According to DFT (r2SCAN), Ca7B2 in P4/mmm (remark: the magnetic order is undecided) has a maximum magnetic moment on an individual atom of 0.04 Bohr magnetons, a saturation magnetization of 0.01 T and a magnitude of the spin polarization at the Fermi level of 3 %.
At the DFT (r2SCAN) level, CaV₄CoInSi in C2/m, #12 shows a maximum magnetic moment on an individual atom of 1.03 Bohr magnetons, a saturation magnetization of 0.00 T, a magnitude of the spin polarization at the Fermi level of 0.00 % and an E(lowest non-FM order) − E(FM) of -9 meV per magnetic atom.